According to GGA-PBEsol, a (100)-oriented MgHg₄Se₅ surface (space group I4̄m2) (8.7 Å film) has a surface energy γ of 0.23 J/m^2.

According to optB86b-vdW+U, Eu2MgZnAl6 (space group C222) has a magnetic moment per atom of 1.41 μB per atom.

At the PET-OMat-S (machine-learned potential) level, indium replacing titanium (In_{Ti}) (site 2 of 2) in ZnPbTi₄N₂ (space group P6̄m2) (1 in 16) (remark: doubtful: it includes the strain energy of another functional's geometry) shows a ΔE_sub of 3.98 eV.

At the HSEsol level, a (001)-oriented CaAuZn₂ surface (space group Cmcm) (10.2 Å film) (remark: doubtful: it includes the strain energy of another functional's geometry) shows a surface energy γ of 1.00 J/m^2.

At the GGA-PBEsol level, a neutral C vacancy (next to 1 Nb, 3 Ta and 2 V) in VTa2NbC4 (space group I-4m2) (32-atom cell) shows a DOS near EF (about ±0.4 eV) of 0.437 states/eV per atom.

According to GGA-PBEsol, a (101)-oriented ThCr2Si2-type BaRh₂As₂ surface (11.5 Å film) has a surface energy γ of 0.96 J/m^2.

According to r2SCAN-L, titanium replacing vanadium (Ti_{V}) in V₂MoMn (space group Fm3̄m) (12.5% Ti) has a DOS near EF (about ±0.4 eV) of 0.786 states/eV per atom.

At the DD-r2SCANH level, Cd₆STe₅ (space group P3m1) shows a calculated maximum gap around the Fermi energy of 1.528 eV and a calculated E_LUMO − E_HOMO of 1.528 eV.